Calculated properties

We ran r2SCAN+D3(BJ) on C6H5IN2 (P-1) (remark: doubtful) and found that its CBM effective mass is 4.16 m0. We ran PBEsol on Hg2MgZnSe4 (Aem2) (remark: doubtful: the gap is so narrow that the bands may be inverted) and found that its CBM effective mass is 0.03 m0. We ran TASK on GaSeS (Pmna) and found that its CBM effective mass is 1.01 m0. We ran SCAN on GeTiO3 (P4mm) (at 4 GPa) (remark: doubtful) and found that its CBM effective mass is 1.14 m0. We ran HSE06 on MgSn2Cl6 (C2/m) and found that its CBM effective mass is 0.60 m0. When CaCu2SiTe3S (Pc) is calculated with r2SCAN (remark: doubtful), the CBM effective mass is 0.99 m0. We ran PBEsol+SOC on Sr3Bi2 (R-3c) (remark: doubtful: the gap is so narrow that the bands may be inverted) and found that its CBM effective mass is 0.07 m0. When BaBe2ZnB2O6F2 (P-3) (2 GPa) is calculated with PBEsol, the CBM effective mass is 0.61 m0. When K2NiF4-type Ca2GeO4 (I4/mmm) (+1.5% biaxial strain in the (100) plane) is calculated with PBEsol+D3, the CBM effective mass is 0.40 m0. When RbPbRhF6 (F-43m) is calculated with HSE06, the CBM effective mass is 0.68 m0. When Ga4AlAs5 (I-4) (+1% biaxial strain parallel to (001)) is calculated with r2SCAN, the CBM effective mass is 0.07 m0. When Ba2OTe (P4/nmm) (-2% biaxial strain parallel to (001)) is calculated with r2SCAN, the CBM effective mass is 0.38 m0. When Ca6W2N6O (R-3) (6 GPa) is calculated with PBEsol, the CBM effective mass is 1.28 m0. We ran PBEsol on CdHgZn2Te4 (Amm2) (Cm order with 46% unlike pairs) and found that its CBM effective mass is 0.04 m0. When Cd6S2Se3Te (Pm) (-1.6% uniaxial deformation along [001]) is calculated with r2SCAN, the CBM effective mass is 0.11 m0. We ran PBEsol on PbHgZn2Te2Se2 (P1) and found that its CBM effective mass is 0.24 m0.